DFT results

Task: estimate the r²SCAN+rVV10 result for Co3Pt2Cu7 (space group P2/m, #10).
Answer: net spin moment 0.52 μ_B/atom

Task: estimate the PBEsol result for a (001) slab of Fe6Pt5Ni (space group Immm, #71) (5.6 Å thick).
Answer: net spin moment 1.70 μ_B/atom

Q: What does PBEsol give for a thin film exposing the (110) face of RhCo (slab thickness ca. 9 Å, Miller indices {100} in the underlying cubic lattice, Al substitution at the outermost Co positions)?
A: The net spin moment is 0.53 μ_B/atom.

Q: What does PBEsol give for ScU3Re8 (space group P3m1, #156)?
A: The net spin moment is 0.12 μ_B/atom.

Task: estimate the HSE06 result for the (11-20) surface of PdNi5 (space group P-6m2) (7.6 Å film).
Answer: net spin moment 0.77 μ_B/atom

Task: estimate the LDA (VWN) result for SrEuCa12 (space group R-3, #148).
Answer: net spin moment 0.55 μ_B/atom

Task: estimate the HSE06 result for a (001) film of NiGaO3 (about 9 Å thick ({0001} on the underlying hexagonal axes), with Sc for the outermost Ga).
Answer: net spin moment 0.20 μ_B/atom

Q: What does r2SCAN give for a thin film exposing the (101) face of Co3Ni2Al5 (slab thickness ca. 11 Å, Miller indices {510} in the underlying cubic lattice, Cu substitution at the outermost Al positions)?
A: The net spin moment is 0.24 μ_B/atom.

Q: What does HSE06 give for the (100) surface of Sc2MnRh3 (space group Cmmm) (6.5 Å film)?
A: The net spin moment is 0.80 μ_B/atom.

Q: What does r2SCAN give for a (110) slab of Rh3NiGa2 (space group P4/mmm, #123) (4.2 Å thick)?
A: The net spin moment is 0.36 μ_B/atom.

Task: estimate the HSE06+D3(BJ) result for a nanosheet of VPt2S3Se3 (space group Cm, #8) (2-layer slab).
Answer: net spin moment 0.11 μ_B/atom

Q: What does PBEsol give for Nb2VS6 (space group P-31m, #162) (remark: doubtful: the run may have ended in a false, metastable or unconverged electronic or spin state)?
A: The net spin moment is 0.00 μ_B/atom.